Computed values

compound, system, theory, result
"silanol-terminated SiO2 (α-cristobalite, (101) face) with 4.9 single ≡Si–OH sites per nm²", "Si atom (in a molecule with no bond to the surface; bonded to 3 O and C) of intact adsorbed SiPh(OMe)3, coverage 0.61 per nm²", r2SCAN on r2SCAN+rVV10 geometries, net Bader charge of the silicon atom in the ground state 3.10 e; atoms-in-molecules (AIM) charge on Si with the core vacancy present and its charge counted 2.96 e; Bader electron gain ΔN of the adsorbate in response to core ionization (overestimates the transferred charge) 0.06
"OH/H-terminated Si(100)-(2×1) (one of each per dimer, all OH on the same side of the dimer row)", surface Si atom (bonded to H and 3 Si; 1.5 Å below the surface's top heavy atom; one of 4 alike), r2SCAN on r2SCAN+rVV10 geometries, net Bader charge of the silicon atom in the ground state 0.65 e; atoms-in-molecules (AIM) charge on Si with the core vacancy present and its charge counted -0.72 e